First-principles data

r2SCAN meta-GGA predicts that tetragonal Sc2Bi in P4/nmm, #129 has a volume of 24.6 Å³/atom. HSEsol predicts that trigonal CaCu2S2 in P-3m1, #164 has a volume of 16.8 Å³/atom. r²SCAN+D4 gives CdGeN2 in Pna21 a volume of 13.0 Å³/atom. r²SCAN0 gives cubic TlTaF6 in Fm-3m, #225 a volume of 26.3 Å³/atom.